Formula  Symmetry  System  Method  Atomic volume [Å³ per atom]
ZnCdPb<sub>2</sub>P<sub>3</sub>As  P1, #1  -  DFT (r2SCAN)  26.1
K<sub>2</sub>ThSnS<sub>4</sub>  P2/m, #10  -  HISS+SOC  28.0
Pt<sub>7</sub>Te  Fm-3m, #225  -  PET-MAD-S 1.6 (machine-learned potential)  16.1
NbTa<sub>2</sub>C<sub>2</sub>  R-3m, #166  -  DFT (LDA)  12.4
B<sub>4</sub>N<sub>3</sub>As  P3m1, #156  -1.2% biaxial strain in the (0001) plane  DFT-PBEsol  7.3
Nb<sub>2</sub>W<sub>5</sub>  R-3m, #166  +1% biaxial strain in the (0001) plane  HSE12s  16.4
MoCl<sub>6</sub>  P-31m, #162  at 1.5 GPa  PET-OMAD-S+D3(BJ) (machine-learned potential)  21.1
Pd<sub>5</sub>Au  P4/mmm, #123  -  r2SCAN+rVV10  15.1
SrGaSb  P3m1, #156  -  PET-OMat-S+D3(BJ) (machine-learned potential)  28.7
Mo<sub>3</sub>N  P6<sub>3</sub>22, #182  -  r2SCAN+SOC  13.1
ZnHgTe2  P-4m2  -  DFT (LDA)  30.1
ZnCu<sub>3</sub>  Fm-3m, #225  -  DFT-PBEsol  11.8
CuNiAgIn2  Cm  -  DFT (r2SCAN)  17.4
Al<sub>5</sub>P<sub>2</sub>As<sub>2</sub>Bi  R3m, #160  -  GFN1-xTB (tight binding)  24.1
HfNbCN  P4/mmm, #123  -  PET-OMAD-S (machine-learned potential)  11.3
Y<sub>2</sub>Sc<sub>2</sub>GaN<sub>5</sub>  Immm, #71  -  DFT-PBEsol  12.3
Sc<sub>5</sub>AlN<sub>6</sub>  Cmmm, #65  -  DFT (r2SCAN)  10.9
FeNi2Te4  C2/m  at 5 GPa  N12  17.9
ordered W<sub>0.375</sub>Mo<sub>0.625</sub>  Fmmm, #69  -  hybrid DFT (HSE06)  15.6
Mg<sub>3</sub>AlN<sub>3</sub>  P4/mmm, #123  -  DFT-PBEsol  11.8
HfTiSi  Fmmm, #69  -  PET-OMat-S (machine-learned potential)  17.3
magnesium cyanamide  R-3m, #166  -2% biaxial strain in the (0001) plane  MACE-MPA-0 (machine-learned potential)  11.1
YInAl<sub>2</sub>N<sub>4</sub>  I-4, #82  -  DFT-PBEsol  13.2
V7Ge  Pm-3  -  DFT-PBEsol  13.0